an isolated Ta adatom on Mo(110) under 1.5% biaxial compressive strain was studied in PBEsol (remark: the same calculation in r2SCAN+rVV10 missed its lab check on metal adatoms), where its adatom adsorption energy E_ads (gas-phase atom as zero, negative if bound) equals -7.641 eV. Within PBEsol on r2SCAN geometries, dissolved Sn in W2C [P-31m] (rich limits set by the pure elements or spontaneous vacancies, ignoring other compounds) (remark: not checked against measurements; a lower, disordered structure isn't counted; this route is in doubt) is found to have an equilibrium interstitial diffusion activation energy Q in the W-rich limit, measured from its lowest-energy site of 5.62 eV and an equilibrium interstitial diffusion activation energy Q in the C-rich limit, measured from its lowest-energy site of 5.72 eV. The reaction OH* + H2O2 → OOH* + H2O (surface group's replacement) on hydroxylated beta-Ga₂O₃ (010) surface with 5.8 terminal and 5.8 bridging OH groups per square nanometre (1.37 nm² cell) was studied in rev-vdW-DF2//r2SCAN+rVV10 (remark: not checked against measurements; the path ends above the lowest product, and the step's own rise may be far lower), where its overall activation energy, largest rise from any state to a later one, with desorption included equals 1.28 eV. Within r2SCAN-D4/SMD//B3LYP-D4, the oxidation of the silicon model compound Si(SiH₃)₃–H at the Si–H bond with HO₂⁻ in water (6 further explicit waters, etchant at 1 mol/L, one-step oxidation) (remark: this method missed its lab check) is found to have a Gibbs energy of activation at 25 °C taken as the largest increase from the reactants or any preceding minimum of 54.6 kJ mol⁻¹ and a log10 of the per-bond transition state theory rate in s⁻¹ at 25 °C in 1 M etchant of 3.2. Within PBE0-D3(BJ)//ωB97X-D3(BJ), the reactant complex of the gas-phase abstraction Ti(CH3)2Cp2 + OH → Ti(CH2)(CH3)Cp2 + H2O (doublet) (remark: not checked against measurements) is found to have an enthalpy change from the free reactants at 298 K of -13.1 kJ mol⁻¹. An O atom (bonded to 4 Hf at 2.10 to 2.38 Å; 2.7 Å from the defect's centre; 4.2 Å into the amorphous HfO2 from the SiO2/HfO2 interface nearest the channel's lower face) at an O vacancy (charge 0; 4.8 Å into the amorphous HfO2 from the SiO2/HfO2 interface nearest the channel's upper face) in a stack of HfO₂/SiO₂ gate stack on Si(110) was studied in r2SCAN ΔSCF on HSE06 geometries (remark: atoms' shifts narrowly missed their lab check; one small model of the interface; not converged with the cell's size), where its O 1s core-level shift relative to the same atom in the defect-free structure equals 0.22 eV. An O atom (in C10H10O3Sc; bonded to 2 O) of the adsorbed product of the step O-Sc(C5H5)2* + O3 → O-Sc(C5H5)(C5H5O3)* (earlier: ScCp3 binds at O-H and loses Cp as CpH) on α-cristobalite SiO₂(101) slab with single (Q3) silanols at a coverage of 4.9 nm⁻² (coverage 0.61 per nm²) was studied in HSE06 ΔSCF on r2SCAN+rVV10 geometries (remark: not checked against measurements; the product may have lower forms; less sure, as electrons probably drifted into a level that the hole pulls down), where its O 1s XPS binding-energy shift relative to O bonded to 2 O in O₃ gas equals -7.61 eV. Au in an interstitial position in Al7 B1 N8 [Cm] (an ordered alloy, with the pure elements as reservoirs) was studied in HSE06 (remark: a lower state may be missing; not checked against measurements), where its defect formation energy at mid-gap equals 4.74 eV, its q minimizing the formation energy E_f(q) at E_F = E_g/2 above the VBM equals 1 e, its energy of formation for net charge +1 with the electron chemical potential at the VBM equals 2.22 eV, its energy of formation for net charge -1 with the electron chemical potential at the VBM equals 9.63 eV, its energy of formation for net charge -2 with the electron chemical potential at the VBM equals 14.09 eV and its energy of formation for net charge -3 with the electron chemical potential at the VBM equals 18.62 eV. Within HSE06-D3(BJ)//r2SCAN+rVV10, the reaction Sn(tfac)3* + F* + Htfac(g) → Sn(tfac)4* + HF(g) (tfac = trifluoroacetylacetonate) at a top Sn atom (originally bonded to 5 O and 1 F) on fluorinated (110) face of rutile-phase SnO₂ carrying 9.3 fluorine atoms per square nanometer (1.29 nm² cell) (remark: not checked against measurements; a state may be metastable; crowded by its periodic images; sensitive to the slab's thickness; the last uptake includes an O atom's return to its site) is found to have a reaction energy of ligand uptake of 1.20 eV. Within LAK on r2SCAN geometries, crystalline AlSb (F-43m) containing 6.25 Be_Al impurities per hundred Al sites (1.1×10²¹ cm⁻³) (periodic array of neutral dopants, at the undoped r2SCAN+rVV10 lattice, no spin-orbit coupling) (remark: not checked against measurements) is found to have a number of mobile holes per impurity atom of 1. antipolar o-HfO₂ (Pbca) with 6.25% La cation substitution compensated by 1.56% vacancies on the O sublattice (clamped to the polar phase's (001) plane at +2% biaxial strain, in its own lowest orientation, one quasi-random Hf30La2O63 cell) was studied in HSE06 on r2SCAN+rVV10 geometries (remark: not checked against measurements), where its ΔE vs. polar Pca21 film equals -7.8 meV per formula unit. Within r2SCAN on HSE06 geometries, a pair made of Al incorporated on the Zr sublattice and Ta incorporated on the Hf sublattice in Hf1 O4 Zr1 [Pc] (polar orthorhombic phase, Hf and Zr in alternate (001) planes, charge +1, spin 1/2, about C1 symmetry, nucleus: O with 1 Al at 1.98 Å, 1 Zr at 2.04 Å and 1 Hf at 2.15 Å, 2.43 Å from the atom with the most spin) (remark: a lower, rearranged state exists) is found to have a ¹⁷O nuclear quadrupole coupling e²Qq/h of -1.77 MHz and a spin-up minus spin-down electron count in the atom's Voronoi cell of 0.154 electrons. Dissolved Zn in NiSi2 [Fm-3m] (rich limits set by the pure elements or spontaneous vacancies, ignoring other compounds) was studied in optB86b-vdW on r2SCAN geometries (remark: the same calculation in r2SCAN missed its lab check; this route is in doubt), where its Q (V_Si mechanism, equilibrium, Ni-rich, from the most stable site) equals 1.46 eV and its equilibrium E_a for Si-vacancy-assisted diffusion from the ground-state site, Si-rich equals 1.95 eV. Within r2SCAN with half a core hole, an O atom (neighbours In at 2.07 Å (which has 5 O), In at 2.12 Å (6 O), In at 2.15 Å (6 O); 2.21 Å from the defect) at an O vacancy (charge +2; the missing O was bonded to 3 In; nearest metals In at 2.0 Å, In at 2.1 Å, In at 2.2 Å, In at 3.4 Å and In at 3.6 Å) in In₂O₃ in the amorphous phase (1 eV broadening, energy scale calibrated to ZnO's measured peak) (remark: not checked against measurements; a learned potential made the glass) is found to have a peak absorption cross section at the oxygen K edge (1st peak out of 2) of 1.30 Mb and an oxygen K-edge photoabsorption cross section at peak 2 of 2 of 1.00 Mb. Within PBEsol, the Cu impurity on the (111) surface of Co [Fm3̄m] (unreconstructed, with the B step (close-packed, with a triangular microfacet), on the vicinal (332) surface with terraces 11.3 Å wide, one Cu per 7.3 Å of step, with Cu attached to the step as an adatom) is found to have a height relative to the unrelaxed step edge of -0.06 Å, a lateral offset from the unrelaxed step edge toward the lower terrace of 2.10 Å and a d_min(Cu-Co) of 2.38 Å. the aqueous cleavage of the Ge-Ge bond of Ge(OGeH3)3-GeH3 (a cluster model of germanium under its native oxide) by HF (3 further explicit waters, etchant at 1 mol/L, associative path) was studied in PBE0-D3(BJ)/SMD//B3LYP-D4 (remark: this method missed its lab check; ωB97M-V's barriers for Ge and SiGe are far above those from measured etch rates), where its Gibbs energy of activation at 25 °C taken as the largest increase from the reactants or any preceding minimum equals 157.5 kJ mol⁻¹ and its log10 of the per-bond transition state theory rate in s⁻¹ at 25 °C in 1 M etchant equals -14.8. C1 Si1 [F4̄3m] (under a constant hydrostatic pressure of 8 GPa, in tension along [100], other stresses relaxed, stress and strain counted from the hydrostatic state) was studied in r2SCAN, where its ε_trans along [010] at ε_axial = +1% equals -0.3 %, its ε_trans along [010] at ε_axial = +2.5% equals -0.6 %, its ε_trans along [010] at ε_axial = +5% equals -1.2 %, its ε_trans along [010] at ε_axial = +7.5% equals -1.6 %, its ε_trans along [010] at ε_axial = +10% equals -2.0 % and its ε_trans along [010] at ε_axial = +12.5% equals -2.3 %. Within PBEsol, the band of the scissor of SiH2 bonded to two Si (one mode per cell) at the reacting site after the step Si2H6(g) → Si2H5* + H* (at two neighbouring top atoms (bare Si and bare Si)) on otherwise H-covered Si(111) (1.2 nm² cell) (remark: not checked against measurements; the product may have lower forms; rough, from few k-points) is found to have a per-cell infrared absorption intensity summed over x and y in the surface plane of 17 km/mol. Within BEEF-vdW on rev-vdW-DF2 geometries, an ordered monolayer of the carboxylic acid C12H24O2 (R-COOH → RCOO* + H*, R = undecyl, H* on a surface anion) on clean GaN(101̄0) (2.43 molecules per nm², 2 per cell) (remark: not checked against measurements) is found to have an energy change per molecule on reaction of the gas with the uncoated surface (negative if energy is released) of -3.79 eV. a single Ga adatom on monolayer 1T-HfS2 was studied in r2SCAN+rVV10 (remark: may depend on the cell and k-mesh), where its shortest adatom–S bond length at the saddle point of the hop with the lowest activation energy equals 2.61 Å, its vertical distance above the clean surface's outermost atom at the saddle of the minimum-barrier hop equals 1.86 Å, its Bader charge at the saddle point of the lowest-barrier hop equals 0.69 e and its unsigned Hirshfeld spin moment of the adatom in the transition state for the easiest hop equals 0.00 μB. A Ga atom (bonded to 4 O; 3.14 Å from the defect) at interstitial H (charge -1; as a hydroxyl; nearest metals Ga at 2.4 Å, In at 2.5 Å, Ga at 2.7 Å, Zn at 2.7 Å and In at 2.7 Å) in amorphous oxide with a metal composition of In:Ga:Zn = 2:1:1 was studied in r2SCAN (remark: not checked against measurements; a learned potential made the glass; metals trap two of the electrons, and in HSE06 such forms are almost never as stable as charge +1; includes a lasting rearrangement of the glass; without the cell's charged background, about 0.2 eV higher per unit of positive charge; with the core hole its sign may differ), where its Ga 1s BE shift (initial state only) vs. mean Ga BE of the defect-free film equals -0.32 eV and its ΔE_B(Ga 1s, initial state) with respect to the same site in the defect-free cell equals -0.12 eV. Cr at a substitutional site in Ge (neutral, 2 unpaired electrons, 1e20 defects/cm³) was studied in PBEsol (partly with r2SCAN force constants) + T-matrix and Boltzmann transport (remark: the same calculation in r2SCAN missed its lab check; leaves out scattering by the defect's spin or reorientation; from a small supercell, whose images affect the defect strongly; the host's gap nearly or wholly closes in this functional; sensitive to a small gap between the defect's levels), where its avg. phonon-defect relaxation rate 1/τ_def (f = 0.5 THz) equals 0.14 ns⁻¹, its avg. phonon-defect relaxation rate 1/τ_def (f = 1 THz) equals 3.0 ns⁻¹, its avg. phonon-defect relaxation rate 1/τ_def (f = 1.5 THz) equals 41 ns⁻¹, its avg. phonon-defect relaxation rate 1/τ_def (f = 2 THz) equals 97 ns⁻¹, its avg. phonon-defect relaxation rate 1/τ_def (f = 3 THz) equals 64 ns⁻¹ and its avg. phonon-defect relaxation rate 1/τ_def (f = 4 THz) equals 5.5 ns⁻¹. Within PBEsol ΔSCF on r2SCAN+rVV10 geometries, a C atom (bonded to H and 2 C, and to Hf of the surface; one of 3 alike) of intact adsorbed MgCp2 on clean monoclinic HfO₂(1̄11) slab (coverage 0.76 per nm²) (remark: its lab check passed, but had no case like this; partly dissociated, with a bond stretched by over 18%) is found to have a C 1s core-level binding energy (CLBE, from the surface's pre-adsorption vacuum level, aligned to one measured peak) of 289.22 eV. Within r2SCAN, an O atom (bonded to 1 Ga and 2 Zn; to 1 In, 1 Ga and 2 Zn without the defect; 3.36 Å from the defect) at an O vacancy with one H 2.1 Å away (charge -1; as H on metal; the missing O was bonded to 3 In and 1 Zn; the metals nearest to the vacant site are Zn at 1.7 Å, In at 1.7 Å, In at 2.1 Å, In at 2.6 Å and Zn at 3.6 Å) in amorphous oxide with a metal composition of In:Ga:Zn = 2:1:2 (remark: not checked against measurements; a learned potential made the glass; it may ionize in a larger cell; metals trap two of the electrons, and in HSE06 such forms are almost never as stable as charge +1; without the cell's charged background, about 0.2 eV higher per unit of positive charge; with the core hole its sign may differ) is found to have an O 1s BE shift (initial state only) vs. mean O BE of the defect-free film of 0.14 eV and a ΔE_B(O 1s, initial state) with respect to the same site in the defect-free cell of -0.29 eV.